Simulation summary

* CdAl2SnO6 (No. 146), V_Al^0 (site 1 of 2), supercell of 40 atoms: DD-r2SCANH net spin magnetic moment per cell 3 μB, largest local magnetic moment (spin contribution) 0.597 μB
* In3Al5PAs7 (No. 8), P_i^0, 48 atoms per supercell, pure elements as reference: LDA (remark: doubtful: it includes the strain energy of another functional's geometry) defect formation energy 2.1 eV
* Pb3ZnSSe3 (No. 38): HSE12 calculated energy band gap 1.1 eV
* Ti2C (dititanium carbide) (No. 141), Li_Ti, 1 out of 16: rMS-RPBEl (remark: doubtful: it includes the strain energy of another functional's geometry) ΔE_sub 2.6 eV
* (100) Y5AsSb4 surface (No. 139), 8.6 Å thick: r²SCAN surface energy per unit area 1.1 J/m2
* MgCN2 (I-42d): HISS calculated energy band gap 6.0 eV
* (11-20) SrMgZn2Si2 surface (No. 164), 6.3 Å thick: MS-PBEl (remark: doubtful: it includes the strain energy of another functional's geometry) surface energy per unit area 0.8 J/m2
* Ba2MgZn3Al4 (P-4m2): HISS D(E) averaged from about 0.4 eV below to about 0.4 eV above EF 0.418 states/eV per atom